First-principles data

Compound; Symmetry; Functional; Remark; Bulk modulus [GPa]
Pd4W; I4/mmm; MACE-MPA-0 (machine-learned potential); -; 194
SrRh4P3; P4/mmm; DFT-PBEsol; -; 123
K2Sn2TeSe5; P1; DFT-PBEsol; doubtful: it relaxed to a cell whose proportions differ from the given one's by over 8%; 13
Cu2CaSiS4; I-42m; DFT-PBEsol; -; 69
ZrHf3C; Pm-3m; DFT-PBEsol; -; 147
SnSr2Se3; P-3m1; DFT-PBEsol; -; 48
RuNbZrC; P-6m2; DFT-PBEsol; -; 222
RuFeBaO6; P312; PET-OMat-S (machine-learned potential); -; 79